Calculated properties

compound & symmetry & case & theory & cell volume per atom [Å^3/atom] \\
\hline
Ba$_2$Er$_2$O$_5$ & C2/m & - & rigid-ion Morse (force field) & 17.0 \\
AlTlSb$_2$ & I-42d & - & HSE03 & 33.0 \\
MgBiO3 & R-3 & +2% biaxial strain in the (10-10) plane & BEEF-vdW & 14.5 \\
Ga$_2$AlBSb$_4$ & P3m1 & under biaxial strain of +1% in the (0001) plane & r²SCAN+SOC & 26.7 \\